Calculated properties

At the DFT-r2SCAN level, tetragonal Bi4KRb3Sr4 in I4mm, #107 (+3.6% biaxial strain in (001), no Poisson relaxation) (remark: without LO-TO splitting) shows a top optical phonon of 136 cm-1. At the vdW-DF2 level, Ba$_{4}$ZnCdAs$_{4}$ in Cm, #8 (remark: doubtful: this method may have relaxed the cell to another structure than the given one) shows a volume of 35.6 Å³/atom.